First-principles data

At the HISS level, the Sb-Cl pair (Sb_Si–Cl_i) in diamond cubic Si (total magnetic moment 1 μB for q = +1 and 0 μB for q = 0, metastable configuration at q = 0) (remark: one charge is never the lowest (negative U); the pair isn't bound at some charges; one vibration describes it poorly; such values missed their lab check) shows a Huang Rhys factor (charge +1, from the geometry of charge 0) of 21, an effective phonon energy (charge +1, along the +1/0 configuration coordinate) of 14 meV, a Huang Rhys factor (charge 0, from the geometry of charge +1) of 19, an effective phonon energy (charge 0, along the +1/0 configuration coordinate) of 15 meV, an emission width at 0 K (electron capture at charge +1) of 0.04 eV and an emission width at 0 K (hole capture at charge 0) of 0.08 eV.
At the HISS level, C on O's site in monoclinic HfO2 [P21/c] (on the O site with 4 Hf neighbours at a mean 2.20 Å, net spin 0 μB at charge 0 and 1 μB at charge -1) (remark: one charge is never the lowest (negative U); a lower electronic state was found; one vibration describes it poorly; from an extrapolated curve; such values missed their lab check) shows a Huang Rhys factor (charge -1, from the geometry of charge 0) of 110.
According to DD-r2SCAN, the Sn-vacancy pair (Sn_Si–Vac_O) in alpha-quartz O2Si (net magnetization 0 μB (q = +2), 1 μB (q = +1)) (remark: it has rearranged away from the named sites; one charge is never the lowest (negative U); an unsure charge correction; one vibration describes it poorly; such values missed their lab check) has a Huang Rhys factor (charge +2, from the geometry of charge +1) of 94, an effective phonon energy (charge +2, along the +2/+1 configuration coordinate) of 21 meV, a Huang Rhys factor (charge +1, from the geometry of charge +2) of 130, an effective phonon energy (charge +1, along the +2/+1 configuration coordinate) of 23 meV and an emission width at 0 K (hole capture at charge +1) of 0.55 eV.
According to DFT (r2SCAN), As on N's site next to a vacancy of Ga in wurtzite GaN [P63mc] (net spin 1 μB at charge 0 and 0 μB at charge -1) (remark: the same atoms are lower as another defect; it has rearranged away from the named sites; one vibration describes it poorly; one charge is never the lowest (negative U); such values missed their lab check) has a Huang Rhys factor (charge 0, from the geometry of charge -1) of 55, an effective phonon energy (charge 0, along the 0/-1 configuration coordinate) of 24 meV, an effective phonon energy (charge -1, along the 0/-1 configuration coordinate) of 21 meV and an emission width at 0 K (hole capture at charge -1) of 0.29 eV.
At the DD-r2SCAN level, Cr incorporated on the Zr sublattice (Cr_Zr) in monoclinic O2Zr (net magnetization 3 μB (q = -1), 4 μB (q = -2)) (remark: one vibration describes it poorly; such values missed their lab check) shows a Huang Rhys factor (charge -1, from the geometry of charge -2) of 56, an effective phonon energy (charge -1, along the -1/-2 configuration coordinate) of 36 meV, a Huang Rhys factor (charge -2, from the geometry of charge -1) of 48 and an effective phonon energy (charge -2, along the -1/-2 configuration coordinate) of 22 meV.
According to DD-r2SCAN, Se incorporated on the O sublattice (Se_O) in GaInO4Zn [P2/m] (cation-ordered model, O sublattice site surrounded by 1 Ga + 3 In at 2.15 Å on average, spin moment 0 μB at charge +6 and 1 μB at charge +5, higher-energy local minimum at charge +6) (remark: it has rearranged away from the named sites; the same atoms are lower as another defect; a lower electronic state was found; one charge is never the lowest (negative U); an unsure charge correction; one vibration describes it poorly; such values missed their lab check) has a Huang Rhys factor (charge +6, from the geometry of charge +5) of 59, an effective phonon energy (charge +6, along the +6/+5 configuration coordinate) of 46 meV and an effective phonon energy (charge +5, along the +6/+5 configuration coordinate) of 25 meV.
According to DFT (r2SCAN), a C interstitial defect (C_i) in alpha-Al2O3 (total magnetic moment 0 μB for q = +4 and 1 μB for q = +3, metastable configuration at q = +3) (remark: the same atoms are lower as another defect; an unsure charge correction; one vibration describes it poorly; from an extrapolated curve; such values missed their lab check) has a Huang Rhys factor (charge +3, from the geometry of charge +4) of 88.
According to DFT (r2SCAN), Zn on La's site in hexagonal La2O3 [P-3m1] (net spin 3 μB at charge +2 and 2 μB at charge +1) (remark: the same atoms are lower as another defect; the spin is unsure; one charge would lose its carrier to a band; one vibration describes it poorly; from an extrapolated curve; such values missed their lab check) has a Huang Rhys factor (charge +2, from the geometry of charge +1) of 14.
At the DFT (r2SCAN) level, the N-H pair (N_C–H_i) in 4H-CSi (C(k) site, total magnetization 0 μ_B (q = +2) and 1 μ_B (q = +1)) (remark: a lower electronic state was found; it has rearranged away from the named sites; one charge is never the lowest (negative U); the pair isn't bound at some charges; one vibration describes it poorly; from an extrapolated curve; such values missed their lab check) shows a Huang Rhys factor (charge +1, from the geometry of charge +2) of 21.
According to HISS, Sn incorporated on the Si sublattice (Sn_Si) in sinoite (N2OSi2) (net magnetization 0 μB (q = 0), 1 μB (q = -1)) (remark: one charge is never the lowest (negative U); one vibration describes it poorly; such values missed their lab check) has a Huang Rhys factor (charge 0, from the geometry of charge -1) of 69, an effective phonon energy (charge 0, along the 0/-1 configuration coordinate) of 26 meV, a Huang Rhys factor (charge -1, from the geometry of charge 0) of 50, an effective phonon energy (charge -1, along the 0/-1 configuration coordinate) of 31 meV and an emission width at 0 K (hole capture at charge -1) of 0.63 eV.
At the DFT (r2SCAN) level, a Pt interstitial defect (Pt_i) in β-N4Si3 (net magnetization 1 μB (q = +1), 0 μB (q = 0)) (remark: one vibration describes it poorly; such values missed their lab check) shows a Huang Rhys factor (charge +1, from the geometry of charge 0) of 80, an effective phonon energy (charge +1, along the +1/0 configuration coordinate) of 10 meV, a Huang Rhys factor (charge 0, from the geometry of charge +1) of 90, an effective phonon energy (charge 0, along the +1/0 configuration coordinate) of 13 meV and an emission width at 0 K (electron capture at charge +1) of 0.41 eV.
According to DFT (r2SCAN), Pt incorporated on the Hf sublattice (Pt_Hf) in HfO4Zr [Pc] (net magnetization 1 μB (q = -3), 0 μB (q = -4)) (remark: it has rearranged away from the named sites; one charge is never the lowest (negative U); one vibration describes it poorly; such values missed their lab check) has a Huang Rhys factor (charge -3, from the geometry of charge -4) of 85, an effective phonon energy (charge -3, along the -3/-4 configuration coordinate) of 13 meV, a Huang Rhys factor (charge -4, from the geometry of charge -3) of 67 and an effective phonon energy (charge -4, along the -3/-4 configuration coordinate) of 18 meV.
According to HISS, a H interstitial defect (H_i) in wurtzite AlN [P6_3mc] (total magnetic moment 0 μB for q = +1 and 1 μB for q = 0, metastable configuration at q = +1) (remark: one charge is never the lowest (negative U); one vibration describes it poorly; from an extrapolated curve; such values missed their lab check) has a Huang Rhys factor (charge 0, from the geometry of charge +1) of 35.
According to HISS, S incorporated on the O sublattice (S_O) in periclase (MgO) (net magnetization 0 μB (q = +4), 1 μB (q = +3)) (remark: a lower electronic state was found; one charge is never the lowest (negative U); an unsure charge correction; one vibration describes it poorly; such values missed their lab check) has a Huang Rhys factor (charge +4, from the geometry of charge +3) of 86, an effective phonon energy (charge +4, along the +4/+3 configuration coordinate) of 42 meV, a Huang Rhys factor (charge +3, from the geometry of charge +4) of 110, an effective phonon energy (charge +3, along the +4/+3 configuration coordinate) of 26 meV and an emission width at 0 K (electron capture at charge +4) of 0.65 eV.
According to hybrid DFT (HSE06), S incorporated on the O sublattice (S_O) in bixbyite In2O3 [Ia-3] (net magnetization 0 μB (q = +6), 1 μB (q = +5)) (remark: it has rearranged away from the named sites; the same atoms are lower as another defect; a lower electronic state was found; one charge is never the lowest (negative U); an unsure charge correction; one vibration describes it poorly; such values missed their lab check) has a Huang Rhys factor (charge +6, from the geometry of charge +5) of 47, an effective phonon energy (charge +6, along the +6/+5 configuration coordinate) of 69 meV and an effective phonon energy (charge +5, along the +6/+5 configuration coordinate) of 29 meV.
At the DFT (r2SCAN) level, Y incorporated on the Si sublattice (Y_Si) in zinc blende GeSi (atomically ordered alloy, net magnetization 0 μB/cell (q = +1), 1 μB/cell (q = 0)) (remark: one vibration describes it poorly; such values missed their lab check) shows a Huang Rhys factor (charge +1, from the geometry of charge 0) of 32, an effective phonon energy (charge +1, along the +1/0 configuration coordinate) of 9 meV, a Huang Rhys factor (charge 0, from the geometry of charge +1) of 20, an effective phonon energy (charge 0, along the +1/0 configuration coordinate) of 6 meV and an emission width at 0 K (electron capture at charge +1) of 0.04 eV.